DFT results

According to HISS, a neutral Ba vacancy (14-fold site) in Ba4CaInAl5 [P-6m2] (44-atom cell) has a density of states within about 0.4 eV of the Fermi energy of 0.489 states/eV per atom.
At the DFT-HSE06 level, Ge substituting for Si in FeSi [Pm-3m] (1 in 16) shows a density of states within about 0.4 eV of the Fermi energy of 0.065 states/eV per atom.
At the DFT-r2SCAN level, the Pb<sub>5</sub>Se<sub>4</sub>Te (110) surface [I4/mmm] (12.4 Å thick layer) shows a surface energy of 0.14 J/m².
At the DFT-HSE06 level, Mg<sub>2</sub>Ga<sub>2</sub>Al<sub>3</sub> intermetallic [C2/m] (remark: doubtful: it includes the strain energy of another functional's geometry) shows a ΔE<sub>f</sub> of -0.06 eV per atom.
At the rVV10 level, the magnesium vanadium iodide Mg<sub>2</sub>VI<sub>6</sub> [C2/m] shows a total magnetic moment per atom of 0.33 Bohr magnetons per atom.
At the DFT-HSE06 level, a (10-10)-oriented surface of Ni<sub>2</sub>Sn intermetallic [P6<sub>3</sub>/mmc] (11.0 Å thick layer) shows a calculated electronic band gap of 0.00 eV.
According to DFT-HSE06, the neutral Li self-interstitial in lithium magnesium ruthenium oxide Li<sub>2</sub>MgRuO<sub>4</sub> [P2/m] (32-atom simulation cell) (remark: doubtful) has a calculated max. energy gap near E<sub>F</sub> of 1.664 eV.
According to SevenNet-l3i5+D3(BJ) (machine-learned potential), a (001)-oriented surface of barium copper sulfide BaCu<sub>2</sub>S<sub>2</sub> [Pnma] (5.1 Å thick layer) has a surface energy of 0.78 J/m².
At the r2SCAN+SOC level, a (110)-oriented surface of Sc<sub>2</sub>RuPd intermetallic [P4/mmm] (6.8 Å thick layer) shows a calculated electronic band gap of 0.00 eV.
At the PBEsol+DMFT level, Ti4Pt2Si3Ge [Amm2] shows a largest paramagnetic-state d-shell local moment at long times of 0.191 μ_B, a max. instantaneous d moment of 1.655 μ_B and a mass enhancement factor of 1.199.
At the BEEF-vdW level, Ge incorporated on the Ga sublattice (5-fold site) in SrPtCuGa<sub>2</sub> intermetallic [Cmme] (1 of 12 replaced) (remark: doubtful: it includes the strain energy of another functional's geometry) shows a substitution energy E<sub>sub</sub> of -0.06 eV.
At the r2SCAN+D3(BJ)-ATM level, a (001)-oriented surface of scandium arsenide Sc<sub>2</sub>As [P4/nmm] (22.3 Å thick layer) shows a workfunction of 2.49 eV.
According to HSE12s, a (110)-oriented surface of Mg<sub>3</sub>PtAu<sub>2</sub> intermetallic [P4/mmm] (9.0 Å thick layer) has a workfunction of 4.10 eV.
According to DFT (LDA), a (001)-oriented surface of calcium magnesium oxide Ca<sub>2</sub>MgO<sub>3</sub> [Immm] (14.6 Å thick layer) has a CBM depth below vacuum of 1.54 eV.
At the DFT-r2SCAN level, the Cs<sub>3</sub>H<sub>2</sub>F (001) surface [Immm] (6.5 Å thick layer) shows a CBM depth below vacuum of 0.60 eV.
At the HISS level, Ca<sub>2</sub>Sc<sub>2</sub>AlZn<sub>7</sub> intermetallic [P2<sub>1</sub>] (middle pair) (remark: doubtful: the average over energy may be far from the value at the Fermi level itself, and can even change the other way) shows a density of states within about 0.4 eV of the Fermi energy of 0.359 states/eV per atom.